Simulation summary

According to r2SCAN, Pd8Zn2As (Immm) has an average net Bader charge per Pd atom of -0.17 e, an average net Bader charge per Zn atom of 0.54 e and an average net Bader charge per As atom of 0.27 e.